MACE-MPA-0 (machine-learned potential) run on Zr2Nb3N5 (R-3m) finished: volume per atom = 11.5 A^3/atom
AM05 run on BaFe2S4 (I4/m), -1.5% uniaxial strain along [001] finished: volume per atom = 19.4 A^3/atom